Simulation summary

We ran DFT (LDA) on the point defect Zn_Ag (site 2 of 4) in Ag4Al7 in P1 (substitution level 1/12) (remark: doubtful: it includes the strain energy of another functional's geometry) and found that its ΔE_sub is 0.1 eV.
We ran hybrid DFT (HSE06) on the ordered Cs0.2Rb0.8Br (0 0 1) surface in Immm (film thickness 12.2 Å) and found that its EA is 1.3 eV.
We ran WC on the Rb2MnI6 (1 1 1) surface in Fm-3m (film thickness 19.2 Å) and found that its magnetic moment is 0.3 μB/atom.
We ran r2SCAN+D4 on the point defect Te_Se in Mg6S5Se in C2/m (substitution level 1/6) (remark: doubtful: it includes the strain energy of another functional's geometry) and found that its ΔE_sub is 1.6 eV.